Compound  Space group  Theory  Result
Co1 Ni3 Rh2  C2/m  DFT-r2SCAN  ħω_p 5.11 eV; r.m.s. Fermi speed 3.42 ×10⁵ m/s; ρλ 7.98 ×10⁻¹⁶ Ω m²; min. plasma freq. 4.31 eV; ħω_p (max) 6.17 eV; resistivity × MFP along the best axis 5.59 ×10⁻¹⁶ Ω m²
Hf1 Sc14 Ti1  Amm2  DFT-r2SCAN  ħω_p 1.87 eV; r.m.s. Fermi speed 1.92 ×10⁵ m/s; ρλ 29.9 ×10⁻¹⁶ Ω m²; min. plasma freq. 1.85 eV; ħω_p (max) 1.92 eV; resistivity × MFP along the best axis 28.0 ×10⁻¹⁶ Ω m²
Sc4Pd15Bi  P4/mmm  DFT-r2SCAN  ħω_p 3.24 eV; r.m.s. Fermi speed 3.60 ×10⁵ m/s; ρλ 20.5 ×10⁻¹⁶ Ω m²; min. plasma freq. 2.62 eV; ħω_p (max) 3.50 eV; resistivity × MFP along the best axis 18.1 ×10⁻¹⁶ Ω m²
P1 S4 Y5  I4/m  DFT-r2SCAN  ħω_p 5.62 eV; r.m.s. Fermi speed 7.80 ×10⁵ m/s; ρλ 13.0 ×10⁻¹⁶ Ω m²; min. plasma freq. 5.44 eV; ħω_p (max) 5.98 eV; resistivity × MFP along the best axis 11.9 ×10⁻¹⁶ Ω m²
Ge1 La6 S4  Cmcm  r2SCAN+rVV10  ħω_p 2.51 eV; r.m.s. Fermi speed 3.20 ×10⁵ m/s; ρλ 28.0 ×10⁻¹⁶ Ω m²; min. plasma freq. 1.65 eV; ħω_p (max) 3.03 eV; resistivity × MFP along the best axis 22.2 ×10⁻¹⁶ Ω m²
La1 Ni1 Pd1 Sn2  P4/nmm  DFT-r2SCAN  ħω_p 4.45 eV; r.m.s. Fermi speed 5.06 ×10⁵ m/s; ρλ 13.3 ×10⁻¹⁶ Ω m²; min. plasma freq. 3.35 eV; ħω_p (max) 4.92 eV; resistivity × MFP along the best axis 11.1 ×10⁻¹⁶ Ω m²
Au1 C2 Ge1 Sc4  P-6m2  DFT-r2SCAN  ħω_p 3.45 eV; r.m.s. Fermi speed 4.99 ×10⁵ m/s; ρλ 24.1 ×10⁻¹⁶ Ω m²; min. plasma freq. 0.88 eV; ħω_p (max) 4.18 eV; resistivity × MFP along the best axis 16.7 ×10⁻¹⁶ Ω m²
O1 Sb2 Sc4  I4/mmm  DFT-r2SCAN  ħω_p 2.65 eV; r.m.s. Fermi speed 3.20 ×10⁵ m/s; ρλ 23.3 ×10⁻¹⁶ Ω m²; min. plasma freq. 1.96 eV; ħω_p (max) 2.94 eV; resistivity × MFP along the best axis 19.6 ×10⁻¹⁶ Ω m²
Cu1 Mn2  P-1  DFT-r2SCAN  ħω_p 2.83 eV; r.m.s. Fermi speed 3.37 ×10⁵ m/s; ρλ 24.5 ×10⁻¹⁶ Ω m²; min. plasma freq. 2.07 eV; ħω_p (max) 3.77 eV; resistivity × MFP along the best axis 15.3 ×10⁻¹⁶ Ω m²
Al3 Au8 La3  C2/m  DFT-r2SCAN  ħω_p 3.42 eV; r.m.s. Fermi speed 4.42 ×10⁵ m/s; ρλ 20.1 ×10⁻¹⁶ Ω m²; min. plasma freq. 2.67 eV; ħω_p (max) 4.27 eV; resistivity × MFP along the best axis 13.6 ×10⁻¹⁶ Ω m²
MgGa2  Pbam  DFT-r2SCAN  ħω_p 4.68 eV; r.m.s. Fermi speed 7.60 ×10⁵ m/s; ρλ 18.6 ×10⁻¹⁶ Ω m²; min. plasma freq. 3.29 eV; ħω_p (max) 6.18 eV; resistivity × MFP along the best axis 12.0 ×10⁻¹⁶ Ω m²
Ni1 O6 Re1 Sr2  I4/m  r2SCAN+U  ħω_p 1.36 eV; r.m.s. Fermi speed 1.44 ×10⁵ m/s; ρλ 42.0 ×10⁻¹⁶ Ω m²; min. plasma freq. 1.24 eV; ħω_p (max) 1.58 eV; resistivity × MFP along the best axis 29.8 ×10⁻¹⁶ Ω m²
C1 Ge2 Sc1 Y3  Immm  DFT-r2SCAN  ħω_p 1.25 eV; r.m.s. Fermi speed 4.45 ×10⁵ m/s; ρλ 152 ×10⁻¹⁶ Ω m²; min. plasma freq. 1.10 eV; ħω_p (max) 1.44 eV; resistivity × MFP along the best axis 131 ×10⁻¹⁶ Ω m²
Sc3Hf5P8  R-3m  DFT-r2SCAN  ħω_p 5.17 eV; r.m.s. Fermi speed 7.22 ×10⁵ m/s; ρλ 14.1 ×10⁻¹⁶ Ω m²; min. plasma freq. 5.03 eV; ħω_p (max) 5.24 eV; resistivity × MFP along the best axis 13.7 ×10⁻¹⁶ Ω m²
BaCu2BiSb  P4/nmm  r2SCAN+rVV10  ħω_p 4.48 eV; r.m.s. Fermi speed 7.78 ×10⁵ m/s; ρλ 20.9 ×10⁻¹⁶ Ω m²; min. plasma freq. 2.22 eV; ħω_p (max) 5.26 eV; resistivity × MFP along the best axis 15.7 ×10⁻¹⁶ Ω m²
NpNi2  Fd-3m  DFT-r2SCAN  ħω_p 2.04 eV; r.m.s. Fermi speed 2.26 ×10⁵ m/s; ρλ 31.5 ×10⁻¹⁶ Ω m²
Cu2Ag2Zn3  C2/m  DFT-r2SCAN  ħω_p 8.31 eV; r.m.s. Fermi speed 11.9 ×10⁵ m/s; ρλ 8.90 ×10⁻¹⁶ Ω m²; min. plasma freq. 7.55 eV; ħω_p (max) 8.88 eV; resistivity × MFP along the best axis 7.98 ×10⁻¹⁶ Ω m²
Co1 Ir1 Zn1 Zr1  F-43m  DFT-r2SCAN  ħω_p 3.05 eV; r.m.s. Fermi speed 3.90 ×10⁵ m/s; ρλ 21.8 ×10⁻¹⁶ Ω m²
Al1 Rh4 Sc2 Zn1  P4/mmm  DFT-r2SCAN  ħω_p 4.61 eV; r.m.s. Fermi speed 6.19 ×10⁵ m/s; ρλ 14.9 ×10⁻¹⁶ Ω m²; min. plasma freq. 4.59 eV; ħω_p (max) 4.66 eV; resistivity × MFP along the best axis 14.5 ×10⁻¹⁶ Ω m²
Pd3Cu2Au4  C2/m  DFT-r2SCAN  ħω_p 5.88 eV; r.m.s. Fermi speed 8.69 ×10⁵ m/s; ρλ 12.8 ×10⁻¹⁶ Ω m²; min. plasma freq. 5.15 eV; ħω_p (max) 6.43 eV; resistivity × MFP along the best axis 10.6 ×10⁻¹⁶ Ω m²
Pd3 Se2 Sn2  R-3m  DFT-r2SCAN  ħω_p 2.87 eV; r.m.s. Fermi speed 3.39 ×10⁵ m/s; ρλ 24.4 ×10⁻¹⁶ Ω m²; min. plasma freq. 2.64 eV; ħω_p (max) 2.99 eV; resistivity × MFP along the best axis 22.3 ×10⁻¹⁶ Ω m²
Ag3 Y1  Pmmn  DFT-r2SCAN  ħω_p 4.33 eV; r.m.s. Fermi speed 5.85 ×10⁵ m/s; ρλ 16.6 ×10⁻¹⁶ Ω m²; min. plasma freq. 3.69 eV; ħω_p (max) 4.63 eV; resistivity × MFP along the best axis 14.4 ×10⁻¹⁶ Ω m²
Al1 Cu4 Zn3  I4/mmm  DFT-r2SCAN  ħω_p 8.51 eV; r.m.s. Fermi speed 12.9 ×10⁵ m/s; ρλ 9.08 ×10⁻¹⁶ Ω m²; min. plasma freq. 7.93 eV; ħω_p (max) 8.78 eV; resistivity × MFP along the best axis 8.43 ×10⁻¹⁶ Ω m²
Ti4 Zr3  P6_3/m  DFT-r2SCAN  ħω_p 2.29 eV; r.m.s. Fermi speed 2.15 ×10⁵ m/s; ρλ 24.2 ×10⁻¹⁶ Ω m²; min. plasma freq. 2.11 eV; ħω_p (max) 2.60 eV; resistivity × MFP along the best axis 21.2 ×10⁻¹⁶ Ω m²
SrAg11Zn  C2/m  DFT-r2SCAN  ħω_p 5.89 eV; r.m.s. Fermi speed 9.19 ×10⁵ m/s; ρλ 13.8 ×10⁻¹⁶ Ω m²; min. plasma freq. 5.19 eV; ħω_p (max) 6.32 eV; resistivity × MFP along the best axis 12.4 ×10⁻¹⁶ Ω m²
Zr2Ni3Ga5  Cmc21  DFT-r2SCAN  ħω_p 3.23 eV; r.m.s. Fermi speed 4.07 ×10⁵ m/s; ρλ 20.0 ×10⁻¹⁶ Ω m²; min. plasma freq. 1.58 eV; ħω_p (max) 4.83 eV; resistivity × MFP along the best axis 9.39 ×10⁻¹⁶ Ω m²
Ba2 Sr5 Zn1  Pbam  DFT-r2SCAN  ħω_p 1.52 eV; r.m.s. Fermi speed 2.56 ×10⁵ m/s; ρλ 61.6 ×10⁻¹⁶ Ω m²; min. plasma freq. 1.03 eV; ħω_p (max) 1.76 eV; resistivity × MFP along the best axis 44.2 ×10⁻¹⁶ Ω m²
Au2 Cu1 Ga1 Sc4  R-3m  DFT-r2SCAN  ħω_p 4.62 eV; r.m.s. Fermi speed 5.06 ×10⁵ m/s; ρλ 12.3 ×10⁻¹⁶ Ω m²; min. plasma freq. 4.52 eV; ħω_p (max) 4.66 eV; resistivity × MFP along the best axis 12.0 ×10⁻¹⁶ Ω m²
δ′-Ti2N  I4_1/amd  DFT-r2SCAN  ħω_p 3.06 eV; r.m.s. Fermi speed 3.29 ×10⁵ m/s; ρλ 17.9 ×10⁻¹⁶ Ω m²; min. plasma freq. 2.69 eV; ħω_p (max) 3.23 eV; resistivity × MFP along the best axis 15.8 ×10⁻¹⁶ Ω m²
Cu1 La1 Si3 Sr1  Fmmm  DFT-r2SCAN  ħω_p 2.63 eV; r.m.s. Fermi speed 3.79 ×10⁵ m/s; ρλ 28.4 ×10⁻¹⁶ Ω m²; min. plasma freq. 1.99 eV; ħω_p (max) 3.32 eV; resistivity × MFP along the best axis 18.6 ×10⁻¹⁶ Ω m²
Al1 Rh3 Ti2  P-3m1  DFT-r2SCAN  ħω_p 2.41 eV; r.m.s. Fermi speed 2.00 ×10⁵ m/s; ρλ 18.7 ×10⁻¹⁶ Ω m²; min. plasma freq. 2.38 eV; ħω_p (max) 2.45 eV; resistivity × MFP along the best axis 17.7 ×10⁻¹⁶ Ω m²
B24 Ca3 La1  Cmmm  DFT-r2SCAN  ħω_p 3.09 eV; r.m.s. Fermi speed 8.34 ×10⁵ m/s; ρλ 43.5 ×10⁻¹⁶ Ω m²; min. plasma freq. 2.33 eV; ħω_p (max) 3.43 eV; resistivity × MFP along the best axis 35.2 ×10⁻¹⁶ Ω m²